Computed values

| Formula | Case | Method | Remark | E(0/-2) − E_V, with E_V of amorphous In2O3 [eV] |
|---|---|---|---|---|
| near-interfacial O_i defect in an a-HfO2/a-In2O3 stack | 2.9 Å into the amorphous In2O3 from interface 2, bonded to 1 Hf + 2 In at charge +1, bonded to 4 In at charge -2 | DFT (r2SCAN) | one site in one model; one charge is only metastable; the glass itself may hold the carrier; the defect moves or rebonds away from this site; not converged with the cell's size; the same calculation in HSE06 missed its lab check | 1.28 |